DFT results

When a neutral Ta vacancy in Zr4Ta2C5 (C2/m) (Ta-rich) is calculated with DFT-r2SCAN (remark: ends as Zr on Ta's site beside a vacancy of Zr), the defect formation energy is 5.68 eV.

We ran DFT-r2SCAN on Sr$_{2}$BN$_{2}$Br (R$\bar{3}$m, #166) (at 600 K) and found that its median free path (heat carriers) is 8.5 nm and its median lifetime (heat carriers) is 4.2 ps.

We ran r²SCAN shifted to the HSE06 gap on RbKPtC2 (P3m1) and found that its direct absorption at 589 nm is 24 per μm.

When the Al$_{\mathrm{Ti}}$ defect in hexagonal zinc metatitanate (in the growth that favours it most) is calculated with r²SCAN with HSE06 band edges (remark: further charges may be stable), the formation energy with Fermi level in mid gap is 0.81 eV.

When p-type carriers in LuBiO$_{3}$ (lutetium bismuth oxide) (R3c, #161) is calculated with HSE06 + spin-orbit coupling, the Seebeck coefficient at 600 K (doping 1e+18 per cm³) is 828 μV/K, the Seebeck coefficient at 600 K (doping 1e+19 per cm³) is 629 μV/K, the Seebeck coefficient at 600 K (doping 1e+20 per cm³) is 431 μV/K and the Seebeck coefficient at 600 K (doping 1e+21 per cm³) is 235 μV/K.

When the Ta$_{\mathrm{W}}$ defect in WOF$_{4}$ (tungsten oxytetrafluoride) (I4, #79) (in the growth that favours it most) is calculated with r²SCAN+rVV10 with HSE06 band edges (remark: further charges may be stable), the formation energy with Fermi level in mid gap is 1.98 eV.

When Co$_{3}$Ga$_{2}$Ge$_{2}$ (cobalt gallium germanide) (Immm, #71) is calculated with r²SCAN + spin-orbit coupling, the magnetic anisotropy constant is 0.078 MJ/m³ and the magnetic anisotropy energy is 0.022 meV per magnetic atom.

When In5As3Se3 (Pmm2) is calculated with r²SCAN+rVV10, the rms displacement along one axis at 298 K (In) is 0.125 Å, the rms displacement along one axis at 298 K (As) is 0.115 Å and the rms displacement along one axis at 298 K (Se) is 0.137 Å.

When the Ti-Ta-Fe compound Ti$_{3}$TaFe$_{8}$ (R3m, #160) is calculated with r²SCAN + spin-orbit coupling, the orbital moments (spins along c, Ta) is 0.007 μB and the orbital moments (spins along a, Ta) is -0.002 μB.

We ran HSE06 + spin-orbit coupling on In0.25Al0.75N/Al0.0625Ga0.9375N on GaN(0001) and found that its electron barrier from the first layer into the second is 0.052 eV.

We ran DFT-r2SCAN on the La-Ir-Pd-Al compound LaIr$_{2}$PdAl$_{4}$ (R$\bar{3}$m, #166) and found that its field gradient Vzz (La) is -0.56 ×10²¹ V/m², its quadrupole coupling size (La) is 2.80 MHz, its highest NQR line (La) is 0.600 MHz, its field gradient Vzz (Ir) is 3.00 ×10²¹ V/m² and its field gradient's asymmetry (Ir) is 0.00.

We ran r²SCAN with HSE06 band edges on Nb on W's site in Ba2CaWO6 (I4/m) (in the growth that favours it most) (remark: further charges may be stable) and found that its formation energy with Fermi level in mid gap is -0.14 eV.

We ran r²SCAN + spin-orbit coupling on the Mn-Fe-Rh compound Mn$_{3}$FeRh$_{4}$ (Pmmm, #47) and found that its orbital moments (spins along a, Fe) is 0.060 μB and its orbital moments (spins along b, Fe) is 0.061 μB.

When ordered W$_{0.75}$Mo$_{0.25}$Se$_{2}$ (P$\bar{6}$m2, #187) is calculated with HSE06 + spin-orbit coupling, the undoped Seebeck coefficient (a, 600 K) is -93 μV/K, the undoped Seebeck coefficient (a, 900 K) is -1 μV/K, the undoped Seebeck coefficient (c, 600 K) is -677 μV/K and the undoped Seebeck coefficient (c, 900 K) is -417 μV/K.

We ran DFT-r2SCAN on the Mössbauer hyperfine parameters of 197Au in Ru-Au-Al compound Ru$_{2}$AuAl$_{3}$ (Cmmm, #65) and found that its quadrupole splitting (Au) is 3.17 mm/s, its field gradient Vzz (Au) is 29.8 ×10²¹ V/m² and its field gradient's asymmetry (Au) is 0.17.

When the Al$_{\mathrm{Hf}}$ defect in ordered Hf$_{0.5}$Zr$_{0.5}$O$_{2}$ (Cmmm, #65) (in the growth that favours it most) is calculated with r²SCAN with HSE06 band edges, the formation energy with Fermi level in mid gap is 0.59 eV.